Calculated properties

Calculations on an unsupported ultrathin film of rutile-phase TiO2 (P42/mnm) consisting of 10 cation planes parallel to (001) ((2×2) cell, NH-for-O substitution at a coverage of 4 per 84 Å² on each side) with r2SCAN on r2SCAN+rVV10 geometries (remark: not checked against measurements; these methods wrongly put other TiO2 phases below rutile) yield an energy relative to the bulk rutile (P42/mnm) phase and free NH3 and H2O at 0 K of 593.1 meV per cation.